DFT results

rev-vdW-DF2 gives lithium indium ditelluride in P-4m2, tetragonal a lowest optical phonon at the zone centre (negative if imaginary) of 41.28 cm⁻¹.
MACE-MPA-0 (machine-learned potential) gives KAlZr2O6 in Fm-3m, cubic a lowest optical phonon at the zone centre (negative if imaginary) of -252.8 cm⁻¹.
PET-OMAD-S (machine-learned potential) gives ZnHgTe2 in R3m, rhombohedral (biaxial ε∥ = -1%, (0001) plane) a lowest optical phonon at the zone centre (negative if imaginary) of 24.41 cm⁻¹.
MACE-MPA-0 (machine-learned potential) predicts that CuZnO2 in P3m1 has a lowest optical phonon at the zone centre (negative if imaginary) of 32.49 cm⁻¹.
MACE-MPA-0 (machine-learned potential) predicts that Mg2AsI in R3m, rhombohedral (+3% [11-20] uniaxial strain) has a lowest optical phonon at the zone centre (negative if imaginary) of 48.68 cm⁻¹.
SevenNet-l3i5 (machine-learned potential) gives zirconium mononitride in P63/mmc, hexagonal (-1% [0001] uniaxial strain) a lowest optical phonon at the zone centre (negative if imaginary) of 173.2 cm⁻¹.
PET-OMAD-S (machine-learned potential) gives HfTa2Si6 in C222, orthorhombic a lowest optical phonon at the zone centre (negative if imaginary) of 102.5 cm⁻¹.
PBE predicts that SiO2 in Imma (+1.6% biaxial strain in the (100) plane, other dimensions held) has a lowest optical phonon at the zone centre (negative if imaginary) of 66.13 cm⁻¹.
PBEsol predicts that C15 MgZn2 in Fd-3m, cubic has a lowest optical phonon at the zone centre (negative if imaginary) of 81.29 cm⁻¹.
LDA gives zirconium(IV) selenide in P-3m1, trigonal (+2% axial strain along [1-100] at fixed cross-section) a lowest optical phonon at the zone centre (negative if imaginary) of 105.3 cm⁻¹.
PBEsol predicts that rock-salt titanium mononitride in Fm-3m, cubic (under biaxial strain of +1.5% in the (001) plane, other dimensions fixed) has a lowest optical phonon at the zone centre (negative if imaginary) of 486.8 cm⁻¹.
PBEsol predicts that Hf3Zr in Pmm2, orthorhombic (biaxial ε∥ = -1.2%, (010) plane) has a lowest optical phonon at the zone centre (negative if imaginary) of 67.22 cm⁻¹.
PET-OMAD-S (machine-learned potential) gives TaMo2CuAl7 in Cm, monoclinic a lowest optical phonon at the zone centre (negative if imaginary) of 108.2 cm⁻¹.
PBEsol predicts that hexagonal lanthanum(III) oxide has a lowest optical phonon at the zone centre (negative if imaginary) of 104.0 cm⁻¹ and a mean electronic relative permittivity of 4.868. In experiments on La2O3 (P-3m1), the electronic permittivity is 4 (from refractive index squared).
PET-MAD-S 1.6 (machine-learned potential) predicts that LaCuNCl in R3m, rhombohedral has a lowest optical phonon at the zone centre (negative if imaginary) of 91.65 cm⁻¹.
SevenNet-0 (machine-learned potential) predicts that K2AuCuO4 in Amm2 has a lowest optical phonon at the zone centre (negative if imaginary) of 70.21 cm⁻¹.